First-principles data

Q: What does DFT-HSE06 give for a Rh_Hf center in ordered Hf₀.₅Zr₀.₅O₂ (Pc) (polar orthorhombic phase, Hf and Zr in alternate (001) planes, charge -2, spin 1/2, about C1 symmetry, nucleus: O with 2 Zr at 1.96 to 2.05 Å and 1 Rh at 2.26 Å, 2.26 Å from the atom with the most spin)?
A: The ¹⁷O HFC principal value A_ii (lowest in magnitude) is -50.8 MHz, the ¹⁷O HFC principal value A_ii (second largest in magnitude) is -51.1 MHz, the largest-magnitude principal value of the ¹⁷O hyperfine tensor is -92.4 MHz and the core-polarization contribution to the ¹⁷O isotropic hyperfine coupling constant is 10.8 MHz.

Task: estimate the DFT-HSE06 result for the Ti_Mg–Vac_Mg center in rock-salt magnesium monoxide (charge -2, spin 1, about C2v symmetry, nucleus: O with 6 Mg at 2.10 to 2.12 Å, 4.76 Å from the atom with the most spin, mean of 4 alike).
Answer: ¹⁷O HFC principal value A_ii (lowest in magnitude) -0.19 MHz, ¹⁷O HFC principal value A_ii (second largest in magnitude) -0.20 MHz, largest-magnitude principal value of the ¹⁷O hyperfine tensor -0.54 MHz and core-polarization contribution to the ¹⁷O isotropic hyperfine coupling constant 0.01 MHz

Task: estimate the DFT-HSE06 result for Ca on Al's site next to F on O's site in α-Al2O3 (R-3c) (charge +2, spin 1, about C1 symmetry, nucleus: O with 3 Al at 1.86 to 1.96 Å, 1 O at 2.13 Å and 1 Ca at 2.14 Å, 2.13 Å from the atom with the most spin, mean of 2 alike).
Answer: ¹⁷O HFC principal value A_ii (lowest in magnitude) 2.69 MHz, ¹⁷O HFC principal value A_ii (second largest in magnitude) 2.89 MHz, largest-magnitude principal value of the ¹⁷O hyperfine tensor -106 MHz and core-polarization contribution to the ¹⁷O isotropic hyperfine coupling constant 30.2 MHz

Task: estimate the DFT-HSE06 result for the N_O–Sc_Zr center in baddeleyite (zirconium oxide) (charge -1, spin 1/2, on the O site with 4 Zr at a mean 2.21 Å, about C1 symmetry, nucleus: O with 3 Zr at 2.15 to 2.28 Å and 1 Sc at 2.20 Å, 2.69 Å from the atom with the most spin) (remark: this charge is never the stable one).
Answer: ¹⁷O HFC principal value A_ii (lowest in magnitude) -7.81 MHz, ¹⁷O HFC principal value A_ii (second largest in magnitude) -7.97 MHz, largest-magnitude principal value of the ¹⁷O hyperfine tensor -26.7 MHz and core-polarization contribution to the ¹⁷O isotropic hyperfine coupling constant 4.91 MHz

Q: What does DFT-HSE06 give for a Sc_Hf center in ferroelectric orthorhombic hafnium dioxide (charge +1, spin 1, about C1 symmetry, nucleus: O with 3 Hf at 2.03 to 2.23 Å, 2.57 Å from the atom with the most spin) (remark: a lower, rearranged state exists; the electron may be partly the host's own)?
A: The ¹⁷O HFC principal value A_ii (lowest in magnitude) is 0.55 MHz, the ¹⁷O HFC principal value A_ii (second largest in magnitude) is 0.79 MHz, the largest-magnitude principal value of the ¹⁷O hyperfine tensor is -23.2 MHz and the core-polarization contribution to the ¹⁷O isotropic hyperfine coupling constant is 6.72 MHz.

Q: What does DFT-HSE06 give for the Fe_Ga–Li_Ga center in monoclinic gallia (charge +1, spin 3, on the Ga site with 4 O at a mean 1.84 Å and the Ga site with 6 O at a mean 2.00 Å, about C1 symmetry, nucleus: O with 2 Ga at 1.90 to 2.02 Å and 1 Li at 1.95 Å, 4.61 Å from the atom with the most spin)?
A: The ¹⁷O HFC principal value A_ii (lowest in magnitude) is 11.1 MHz, the ¹⁷O HFC principal value A_ii (second largest in magnitude) is 11.4 MHz, the largest-magnitude principal value of the ¹⁷O hyperfine tensor is -52.2 MHz and the core-polarization contribution to the ¹⁷O isotropic hyperfine coupling constant is 18.1 MHz.

Q: What does DFT-HSE06 give for the N_O–Zn_Sn center in rutile tin(IV) oxide (P4₂/mnm) (charge -2, spin 1/2, about C2v symmetry, nucleus: O with 3 Sn at 2.03 to 2.08 Å, 3.23 Å from the atom with the most spin, mean of 2 alike)?
A: The ¹⁷O HFC principal value A_ii (lowest in magnitude) is 2.36 MHz, the ¹⁷O HFC principal value A_ii (second largest in magnitude) is 2.49 MHz, the largest-magnitude principal value of the ¹⁷O hyperfine tensor is 3.30 MHz and the core-polarization contribution to the ¹⁷O isotropic hyperfine coupling constant is -0.33 MHz.